- AlI3 on the (001) face of Al/Cu-terminated η2-CuAl in the b < c < a setting: rev-vdW-DF2 shortest adsorbate-to-substrate Al–Cu bond distance 2.35 angstrom, shortest adsorbate-to-substrate I–Al bond distance 2.77 angstrom, max. Al-I bond length (adsorbate) 2.74 angstrom